Calculated properties

r2SCAN run on HfCoRhPt [Pmmm] finished: mean Bader basin volume V_Bader of Hf = 11.7 Å³, mean Bader basin volume V_Bader of Co = 11.9 Å³, mean Bader basin volume V_Bader of Rh = 16.7 Å³, mean Bader basin volume V_Bader of Pt = 19.3 Å³
r2SCAN run on Sc₂Rh₅Ge [Pbam] finished: mean Bader basin volume V_Bader of Sc = 9.2 Å³, mean Bader basin volume V_Bader of Rh = 17.2 Å³, mean Bader basin volume V_Bader of Ge = 13.6 Å³
r2SCAN run on Mg₄IrAu₃ [P4/mmm] finished: mean Bader basin volume V_Bader of Mg = 5.4 Å³, mean Bader basin volume V_Bader of Ir = 27.2 Å³, mean Bader basin volume V_Bader of Au = 28.3 Å³
r2SCAN+rVV10 run on NiPo2 [P-3m1] finished: mean Bader basin volume V_Bader of Ni = 13.8 Å³, mean Bader basin volume V_Bader of Po = 30.9 Å³